zinc blende HgS(110) surface, t_film = 22.9 Å / DFT-r2SCAN / electron affinity 5.41 eV
SnPbS2(11-20) surface (space group R-3m), t_film = 8.4 Å / DFT (LDA) / electron affinity 3.78 eV
GaInSSe (space group P-3m1), 2D sheet, N = 2 layers / r2SCAN+rVV10 / electron affinity 4.52 eV
rutile CrO2 (space group P42/mnm), (001) surface, 4.4 Å film / WC / electron affinity 5.84 eV
HgSe(10-10) surface (space group P3_221), t_film = 12.4 Å / SCAN / electron affinity 4.43 eV
AlN (space group F-43m), (110) surface, 7.7 Å film / HSE06@PBE / electron affinity 2.81 eV [experiment: AlN (phase not stated): electron affinity = 1.9 eV (clean surface, approximate)]
As4P3I3 (space group Cm), 2D sheet, 1 layer thick / PBE+D4 (remark: doubtful) / electron affinity 4.88 eV
Al3P2As(100) surface (space group I-4m2), t_film = 3.9 Å / r2SCAN+D3(BJ) / electron affinity 3.66 eV
ordered Ga0.5Al0.5Sb(11-20) surface (space group R3m), t_film = 4.4 Å / DFT (LDA) / electron affinity 3.92 eV
Y2Si3N4O3(100) surface (space group P-42_1m), t_film = 3.8 Å / DFT-PBEsol / electron affinity 2.45 eV
SnTiS4(110) surface (space group Imma), t_film = 7.5 Å / DFT-PBEsol / electron affinity 5.50 eV
TlAlPAs (space group P3m1), (11-20) surface, 12.3 Å film / DFT-PBE / electron affinity 4.25 eV